Computed values

We ran hybrid DFT (HSE06) on Znᵢ in Si (charge +1, spin 1/2, about Td symmetry, nucleus: Zn with 10 Si at 2.47 to 2.77 Å, part of the defect and with the most spin) (remark: probably depends on the cell's size; the isotropic part lacks core polarization) and found that its isotropic ⁶⁷Zn hyperfine coupling a is 727 MHz and its axial ⁶⁷Zn hyperfine coupling b (A∥ = a + 2b) is 0.00 MHz.